DFT results

Cr₃TiO₆ (space group P1) | r²SCAN+rVV10 | volumetric mass density 5.09 g/cm3 | decomposition energy (negative if stable) 31 meV per atom | E_coh per atom 5.97 eV/atom | DOS at the Fermi level 0.04 per eV per atom
CsMnTe₂ (space group I4̄m2) | r²SCAN | site magnetic moment (max.) 4.18 Bohr magnetons | saturation magnetization 0.31 T | magnitude of the spin polarisation of the Fermi-level density of states 100 % | energy by which FM order is favored over the best competing order 26 meV per magnetic atom
C1b MnAuSb | PBE | volumetric mass density 9.29 g/cm3 | decomposition energy (negative if stable) 116 meV per atom | E_coh per atom 3.16 eV/atom | DOS at the Fermi level 0.10 per eV per atom
Hf₂Ni₂Hg (space group Cmmm) | r²SCAN | shear modulus 52 GPa | E-modulus 137 GPa